{"compound": "bixbyite In2O3", "space_group": "Ia-3, No. 206", "system": "Al_In-Ga_In associate, charge +1, spin 1/2, on the In site with 6 O at a mean 2.18 Å and the In site with 6 O at a mean 2.19 Å, about C1 symmetry, nucleus: In with 6 O at 2.12 to 2.35 Å, 2.35 Å from the atom with the most spin", "method": "DFT-HSE06", "remark": "the isotropic part lacks core polarization", "indium-115 isotropic HFC constant [MHz]": -36.3, "¹¹⁵In dipolar hyperfine coupling T (A∥ = A_iso + 2T) [MHz]": -2.08}